In4 N1 P2 Sb1 [Pmm2, no. 25] / DFT-LDA (remark: doubtful: it includes the strain energy of another functional's geometry) / excess enthalpy over a mechanical mixture of Pmm2 In4N3Sb and Pmm2 In4P3Sb 32.20 meV/atom